Simulation summary

Si(100)-(2×1), with one Cl on each dimer atom, reaction PH2(tBu) → PH(tBu)* + H* (opening one of the surface's Si-Si bonds; PH2(tBu) = (tert-butyl)phosphine), 1.18 nm² cell | r²SCAN+rVV10 | P–Si separation at the saddle point for the bond that forms 2.28 Å | H–Si separation at the saddle point for the bond that forms 1.82 Å | P–H separation at the saddle point for the bond that breaks 1.57 Å | Si-Si distance at the transition state, for a bond that the reaction breaks 3.14 Å | lower bound on ν_imag of the transition state 671 1/cm